{"formula": "Cu1 Rh4 Zr5", "sg": "P4/mmm, #123", "xc": "DFT (PBEsol)", "energy of formation [eV per atom]": -0.6}
{"formula": "Cl1 I3 In4", "sg": "Cmmm, #65", "xc": "DD-r²SCANH", "calculated widest gap near the Fermi level [eV]": 2.067, "calculated gap between filled and empty levels [eV]": 2.067}
{"formula": "Al3 Ca3 Ge2 Pd1", "sg": "P-62m, #189", "case": "(10-10) facet, t_film = 6.0 Å", "xc": "r²SCAN+SOC", "remark": "doubtful: it includes the strain energy of another functional's geometry", "surface energy [J/m²]": 1.2}
{"formula": "Cu4 Hf1 Ir1", "sg": "F-43m, #216", "case": "neutral H interstitial, 24-atom simulation cell, with respect to the elemental phases", "xc": "r²SCAN+SOC", "remark": "doubtful: it includes the strain energy of another functional's geometry", "defect formation energy [eV]": 0.0}
{"formula": "Mn2Co3Ga", "sg": "P-3m1", "xc": "hybrid DFT (HSE06)", "density of states within about 0.4 eV of the Fermi level [states/eV per atom]": 0.351, "spin polarisation near the Fermi level [%]": -21.12, "largest spin moment on one atom [μB]": 3.580}
{"formula": "TaNbVW", "case": "(110) film, about 11 Å thick", "xc": "hybrid DFT (HSE06)", "calculated band gap [eV]": 0.0}
{"formula": "Cu1 Pd12 Sb3", "sg": "P4/mmm, #123", "case": "neutral missing Sb atom (site 1 of 2), 32-atom simulation cell, with respect to the elemental phases", "xc": "AM05", "remark": "doubtful: it includes the strain energy of another functional's geometry", "defect formation energy [eV]": 3.5}
{"formula": "Ba4 Ir1 O6", "sg": "R-3c, #167", "case": "In atom occupying an Ir lattice site, 1 out of 4", "xc": "DFT (r2SCAN)", "substitution energy [eV]": -2.2}